reaction Rh(EtCp)(CO)2* → Rh(cyclo[C(CHCH3)CHCHCHCH])(CO)2* + H* on Rh(111) by harmonic transition-state theory on r2SCAN+rVV10//rev-vdW-DF2 (remark: the same calculation in rev-vdW-DF2 missed its lab check on barriers; a ligand is bound by another atom than usual; it probably has a faster way to split; the slab's lower magnetic state isn't used) => log10 of the reverse rate constant in s⁻¹ at 300 °C, per site at unit coverages 0.2
reaction Mo((CH3)3CN)(N(CH3)2)* → Mo(N(CH3)2)* + (CH3)3CN* on Mo/N-terminated β-Mo2N(001) by harmonic transition-state theory on optB88-vdW//rev-vdW-DF2 (remark: the same calculation in rev-vdW-DF2 missed its lab check on barriers; a much lower path may exist; an earlier saddle may be higher) => log10 of the reverse rate constant in s⁻¹ at 300 °C, per site at unit coverages 7.6
elementary step hfac* + CH3OH* → H(hfac)* + CH3O* over Ir(111), Hhfac: hexafluoroacetylacetone (enol), hfac: hexafluoroacetylacetonate by harmonic transition-state theory on rev-vdW-DF2 (remark: this method missed its lab check on barriers) => log10 of the reverse rate constant in s⁻¹ at 300 °C, per site at unit coverages 13.1
SiH2I2* → SiH2I* + I* on Mo(321) by harmonic transition-state theory on RPBE//rev-vdW-DF2 (remark: it probably has a faster way to split; no saddle, as the path falls straight to the products; a reactant or product has no intact minimum; further bonds break past the saddle) => log10 of the reverse rate constant in s⁻¹ at 300 °C, per site at unit coverages 9.6
reaction NH3* + Cl* → NH2* + HCl* on Al-terminated γ-TiAl(110) by harmonic transition-state theory on optB88-vdW//rev-vdW-DF2 (remark: the same calculation in rev-vdW-DF2 missed its lab check on barriers) => log10 of the reverse rate constant in s⁻¹ at 300 °C, per site at unit coverages 8.0
dissociation of adsorbed SiCl2I2 into adsorbed SiClI2 and an adsorbed Cl atom on Si-terminated PtSi(011) (axes b < a < c) by harmonic transition-state theory on rev-vdW-DF2 (remark: this method missed its lab check on barriers; a bond is so stretched that an adsorbate may be little more than its pieces; further bonds break past the saddle) => log10 of the reverse rate constant in s⁻¹ at 300 °C, per site at unit coverages -6.5
splitting of chemisorbed SiH4 into adsorbed SiH3 and a hydrogen adatom on Si-terminated MoSi2(112) with the tetragonal structure by harmonic transition-state theory on RPBE//rev-vdW-DF2 => log10 of the reverse rate constant in s⁻¹ at 300 °C, per site at unit coverages -2.3, log10 γ at 300 °C, γ = reaction probability per gas-surface collision -8.7
reaction Hhfac* → hfac* + H* on Al-terminated θ-CuAl2(001), Hhfac: hexafluoroacetylacetone (enol), hfac: hexafluoroacetylacetonate by harmonic transition-state theory on r2SCAN+rVV10//rev-vdW-DF2 (remark: the same calculation in rev-vdW-DF2 missed its lab check on barriers; the surface itself rearranges) => log10 of the reverse rate constant in s⁻¹ at 300 °C, per site at unit coverages 3.4